DFT results

PBE run on (010)-oriented VTi5C6 surface in No. 12, film 13.6 angstroms in thickness (remark: doubtful: it includes the strain energy of another functional's geometry) finished: surface formation energy = 3.6 J m-2